Within GGA-PBE, LiBiSn2O6 (P4/mmm) is found to have an elastic constant C<sub>33</sub> of 272.6 GPa, an elastic constant C<sub>44</sub> of 51.65 GPa, a ν (Hill average) of 0.301, an isotropic aggregate V<sub>P</sub> of 5.901 km s⁻¹, a polycrystalline transverse sound velocity of 3.149 km s⁻¹ and a Debye temperature (elastic) of 440.4 K.

CaZrO<sub>2</sub>S (#123) was studied in GGA-PBE, where its elastic constant C<sub>33</sub> equals 158.4 GPa, its elastic constant C<sub>44</sub> equals 33.83 GPa, its ν (Hill average) equals 0.267, its isotropic aggregate V<sub>P</sub> equals 7.258 km s⁻¹, its polycrystalline transverse sound velocity equals 4.093 km s⁻¹ and its Debye temperature (elastic) equals 521.0 K.

Within GGA-PBEsol, ordered In<sub>0.5</sub>Ga<sub>0.5</sub>Se (#123) is found to have an elastic constant C<sub>33</sub> of 101.5 GPa, an elastic constant C<sub>44</sub> of 17.43 GPa, a ν (Hill average) of 0.349, an isotropic aggregate V<sub>P</sub> of 3.744 km s⁻¹, a polycrystalline transverse sound velocity of 1.801 km s⁻¹ and a Debye temperature (elastic) of 213.5 K.

Within r²SCAN, ordered Hg<sub>0.5</sub>Zn<sub>0.5</sub>S (#186) is found to have an elastic constant C<sub>33</sub> of 124.5 GPa, an elastic constant C<sub>44</sub> of 20.29 GPa, a ν (Hill average) of 0.348, an isotropic aggregate V<sub>P</sub> of 3.972 km s⁻¹, a polycrystalline transverse sound velocity of 1.920 km s⁻¹ and a Debye temperature (elastic) of 227.2 K.

Within rev-vdW-DF2, rutile-type tungsten dioxide is found to have an elastic constant C<sub>33</sub> of 515.6 GPa, an elastic constant C<sub>44</sub> of 156.6 GPa and a ν (Hill average) of 0.284.

calcite-type gallium borate was studied in GGA-PBE, where its elastic constant C<sub>33</sub> equals 255.4 GPa, its elastic constant C<sub>44</sub> equals 76.99 GPa, its ν (Hill average) equals 0.273, its isotropic aggregate V<sub>P</sub> equals 8.112 km s⁻¹, its polycrystalline transverse sound velocity equals 4.535 km s⁻¹ and its Debye temperature (elastic) equals 725.0 K.

Within GGA-PBEsol, ordered In<sub>0.5</sub>Al<sub>0.5</sub>Sb (#115) is found to have an elastic constant C<sub>33</sub> of 69.10 GPa, an elastic constant C<sub>44</sub> of 31.53 GPa, a ν (Hill average) of 0.283, an empirically predicted hardness H<sub>V</sub> of 3.707 GPa, an isotropic aggregate V<sub>P</sub> of 4.016 km s⁻¹ and a polycrystalline transverse sound velocity of 2.210 km s⁻¹.

Within GGA-PBEsol, B<sub>2</sub>PAs (#115) is found to have an elastic constant C<sub>33</sub> of 308.8 GPa, an elastic constant C<sub>44</sub> of 165.3 GPa, a ν (Hill average) of 0.146, an empirically predicted hardness H<sub>V</sub> of 21.71 GPa, an isotropic aggregate V<sub>P</sub> of 9.065 km s⁻¹ and a polycrystalline transverse sound velocity of 5.838 km s⁻¹.

Within GGA-PBEsol, CdS (P63mc) (on the lattice of CdSe) is found to have an elastic constant C<sub>33</sub> of 64.64 GPa, an elastic constant C<sub>44</sub> of 17.21 GPa, a ν (Hill average) of 0.247, an isotropic aggregate V<sub>P</sub> of 3.686 km s⁻¹, a polycrystalline transverse sound velocity of 2.137 km s⁻¹ and a Debye temperature (elastic) of 231.8 K. Measurements on unstrained CdS (P63mc) find a longitudinal speed of sound of 4.5 km/s (single crystal, 300 K, piezoelectrically active mode), a transverse speed of sound of 1.8 km/s (300 K) and a Debye temperature of 219 K. Measurements on unstrained CdS (hexagonal, P63mc) find a C44 of 14.9 GPa (single crystal, 298 K) and a Poisson's ratio of 0.38 (polycrystal, 293 K). Measurements on unstrained CdS (wurtzite, P63mc) find a C33 of 93.8 GPa (300 K).

ordered Hf<sub>0.5</sub>Zr<sub>0.5</sub>S<sub>2</sub> (#119) was studied in GGA-PBE, where its elastic constant C<sub>33</sub> equals 42.00 GPa and its elastic constant C<sub>44</sub> equals 8.43 GPa.

Ba<sub>2</sub>HfO<sub>4</sub> (#139) was studied in optB88-vdW, where its elastic constant C<sub>33</sub> equals 194.3 GPa and its elastic constant C<sub>44</sub> equals 45.86 GPa.

ordered In<sub>0.5</sub>Ga<sub>0.5</sub>S (#160) (constrained to the InGaSe<sub>2</sub> lattice) was studied in PBE+D3(BJ), where its elastic constant C<sub>33</sub> equals 6.29 GPa and its elastic constant C<sub>44</sub> equals 5.57 GPa.

Within GGA-PBEsol, tetragonal Cu2S4TiZn (I-42m) is found to have an elastic constant C<sub>33</sub> of 105.0 GPa and an elastic constant C<sub>44</sub> of 23.28 GPa.

Al4N3P (P3m1) was studied in GGA-PBEsol, where its elastic constant C<sub>33</sub> equals 276.6 GPa and its elastic constant C<sub>44</sub> equals 62.86 GPa.

RuNbS4 (P-6m2) was studied in rVV10, where its elastic constant C<sub>33</sub> equals 68.84 GPa and its elastic constant C<sub>44</sub> equals 7.43 GPa.

Within GGA-PBE, ordered Hf<sub>0.5</sub>Ti<sub>0.5</sub>C (#123) is found to have an elastic constant C<sub>33</sub> of 521.8 GPa and an elastic constant C<sub>44</sub> of 175.5 GPa.

Within GGA-PBEsol, Ba<sub>3</sub>SeTe<sub>2</sub> (#187) (constrained to the Pb<sub>3</sub>SeTe<sub>2</sub> lattice) is found to have an elastic constant C<sub>33</sub> of 112.1 GPa and an elastic constant C<sub>44</sub> of 56.39 GPa.

cadmium metastannate (#155) was studied in PBE+D3, where its elastic constant C<sub>33</sub> equals 189.8 GPa, its elastic constant C<sub>44</sub> equals 48.95 GPa, its ν (Hill average) equals 0.341, its isotropic aggregate V<sub>P</sub> equals 5.469 km s⁻¹, its polycrystalline transverse sound velocity equals 2.684 km s⁻¹ and its Debye temperature (elastic) equals 377.1 K. When CdSnO3 (perovskite structure, Pnma) is measured, the longitudinal speed of sound is 6.33 km/s (polycrystal) and the transverse speed of sound is 3.38 km/s (polycrystal).

Within GGA-PBE, Sc<sub>2</sub>AlN<sub>3</sub> (#164) is found to have an elastic constant C<sub>33</sub> of 463.5 GPa, an elastic constant C<sub>44</sub> of 133.6 GPa, a ν (Hill average) of 0.222, an isotropic aggregate V<sub>P</sub> of 9.817 km s⁻¹, a polycrystalline transverse sound velocity of 5.866 km s⁻¹ and a Debye temperature (elastic) of 882.3 K.

ordered Mg<sub>0.5</sub>Cd<sub>0.5</sub>Te (#160) was studied in PBEsol+D3, where its elastic constant C<sub>33</sub> equals 61.46 GPa, its elastic constant C<sub>44</sub> equals 9.84 GPa, its ν (Hill average) equals 0.371, its isotropic aggregate V<sub>P</sub> equals 3.423 km s⁻¹, its polycrystalline transverse sound velocity equals 1.550 km s⁻¹ and its Debye temperature (elastic) equals 161.6 K.

ordered CuGa<sub>0.5</sub>Al<sub>0.5</sub>O<sub>2</sub> (#164) was studied in GGA-PBEsol, where its elastic constant C<sub>33</sub> equals 539.1 GPa, its elastic constant C<sub>44</sub> equals 33.49 GPa, its ν (Hill average) equals 0.322, its isotropic aggregate V<sub>P</sub> equals 6.844 km s⁻¹, its polycrystalline transverse sound velocity equals 3.506 km s⁻¹ and its Debye temperature (elastic) equals 535.1 K.

Within LDA, ilmenite magnesium metastannate is found to have an elastic constant C<sub>33</sub> of 240.8 GPa, an elastic constant C<sub>44</sub> of 77.16 GPa, a ν (Hill average) of 0.270, an isotropic aggregate V<sub>P</sub> of 6.875 km s⁻¹, a polycrystalline transverse sound velocity of 3.861 km s⁻¹ and a Debye temperature (elastic) of 574.3 K.

ordered In<sub>0.5</sub>Ga<sub>0.5</sub>P<sub>0.5</sub>As<sub>0.5</sub> (#160) was studied in PBE+D3(BJ), where its elastic constant C<sub>33</sub> equals 133.2 GPa and its elastic constant C<sub>44</sub> equals 31.39 GPa.

Within PBE+D3(BJ), zirconium(IV) sulfide (#164) is found to have an elastic constant C<sub>33</sub> of 45.66 GPa, an elastic constant C<sub>44</sub> of 12.49 GPa and a ν (Hill average) of 0.214.

Within r²SCAN, InGa2N3 (P3m1) is found to have an elastic constant C<sub>33</sub> of 357.6 GPa, an elastic constant C<sub>44</sub> of 68.56 GPa, a ν (Hill average) of 0.291, an empirically predicted hardness H<sub>V</sub> of 12.43 GPa, an isotropic aggregate V<sub>P</sub> of 6.598 km s⁻¹ and a polycrystalline transverse sound velocity of 3.585 km s⁻¹.

GaAlP2 (P-4m2) was studied in LDA, where its elastic constant C<sub>33</sub> equals 136.2 GPa, its elastic constant C<sub>44</sub> equals 63.79 GPa, its ν (Hill average) equals 0.269, its empirically predicted hardness H<sub>V</sub> equals 7.521 GPa, its isotropic aggregate V<sub>P</sub> equals 6.934 km s⁻¹ and its polycrystalline transverse sound velocity equals 3.898 km s⁻¹.

ordered PbSi<sub>1.5</sub>Ge<sub>2.5</sub> (#119) was studied in rev-vdW-DF2, where its elastic constant C<sub>33</sub> equals 81.68 GPa, its elastic constant C<sub>44</sub> equals 36.53 GPa, its ν (Hill average) equals 0.251, its isotropic aggregate V<sub>P</sub> equals 4.128 km s⁻¹, its polycrystalline transverse sound velocity equals 2.379 km s⁻¹ and its Debye temperature (elastic) equals 264.8 K.

Within GGA-PBEsol, magnesium germanium nitride (#166) (constrained to the MgSnN<sub>2</sub> lattice) is found to have an elastic constant C<sub>33</sub> of 263.4 GPa, an elastic constant C<sub>44</sub> of 71.70 GPa, a ν (Hill average) of 0.207, an isotropic aggregate V<sub>P</sub> of 5.958 km s⁻¹, a polycrystalline transverse sound velocity of 3.620 km s⁻¹ and a Debye temperature (elastic) of 531.9 K.

PbSi<sub>5</sub>N<sub>8</sub> (#166) (constrained to the GeSi<sub>5</sub>N<sub>8</sub> lattice) was studied in GGA-PBE, where its elastic constant C<sub>33</sub> equals 741.7 GPa and its elastic constant C<sub>44</sub> equals 206.5 GPa.

Within revPBE+D3, chalcopyrite magnesium silicon arsenide is found to have an elastic constant C<sub>33</sub> of 67.29 GPa, an elastic constant C<sub>44</sub> of 45.14 GPa, a ν (Hill average) of 0.321, an isotropic aggregate V<sub>P</sub> of 5.221 km s⁻¹, a polycrystalline transverse sound velocity of 2.682 km s⁻¹ and a Debye temperature (elastic) of 312.1 K.

Within GGA-PBE, ST12 germanium is found to have an elastic constant C<sub>33</sub> of 73.01 GPa, an elastic constant C<sub>44</sub> of 43.42 GPa, a ν (Hill average) of 0.181, an empirically predicted hardness H<sub>V</sub> of 6.327 GPa, an isotropic aggregate V<sub>P</sub> of 4.383 km s⁻¹ and a polycrystalline transverse sound velocity of 2.736 km s⁻¹. Experiment gives Ge (Fd-3m) a Poisson's ratio of 0.28, a longitudinal speed of sound of 5400 m/s, or 5.4 km/s (low frequency) and a transverse speed of sound of 3.1 km/s (293 K). Experiment gives Ge (diamond, Fd-3m) a Knoop hardness of 7.85 GPa (298 K).

Within GFN1-xTB (tight binding), NbMoS<sub>2</sub>Se<sub>2</sub> (#187) is found to have an elastic constant C<sub>33</sub> of 102.5 GPa, an elastic constant C<sub>44</sub> of 3.65 GPa and a ν (Hill average) of 0.355.